r2SCAN meta-GGA gives IrSn₂ (Fm-3m, #225) a formation energy of -0.30 eV/atom.
r2SCAN+rVV10 gives RbAgTe (Pnma) a D_calc of 5.05 g/cm^3 and an E_coh of 2.86 eV/atom.
HSE06 hybrid DFT predicts that InGa₂AsP₂ (Imm2, #44) has a formation energy of -0.42 eV/atom.
r2SCAN+rVV10 predicts that KCrTe₃ (Cmcm, #63) (remark: the magnetic order is undecided) has a maximum local magnetic moment of 3.07 Bohr magnetons, a magnetisation μ0M of 0.22 T, an absolute value of the spin polarization at EF of 78 % and a lowest energy among non-FM spin configurations, referenced to FM of 0.0 meV per magnetic atom.
r2SCAN meta-GGA predicts that Ni2RuAl2 (I4/mmm) has a formation energy of -0.53 eV/atom.
r2SCAN+rVV10 gives BaMgBiAs (Imm2, #44) a magnetic moment of 0.00 μB per atom.
r2SCAN meta-GGA predicts that In2Si2O7 (C2/m) has a magnetic moment of 0.00 μB per atom.
r2SCAN+rVV10 gives ZnSeO₃ (Pnma, #62) a formation energy of -1.21 eV/atom. Experimentally, ZnSeO3 (β) has a formation enthalpy of -652.7 kJ/mol, or -1.353 eV/atom (single crystal, 298.15 K, solution calorimetry).
an optimally tuned hybrid with spin-orbit coupling predicts that Rb2AgAsCl6 (Fm-3m) has a calculated band gap of 2.85 eV.
HSE06 hybrid DFT predicts that KSn2F5 (P-1) has a calculated minimum direct band gap of 4.29 eV.
r2SCAN meta-GGA predicts that CaHgGe (P6₃/mmc, #194) has a formation energy of -0.52 eV/atom.
TASK gives LiCd₂BrCl₄ (P3m1, #156) a calculated band gap of 5.00 eV.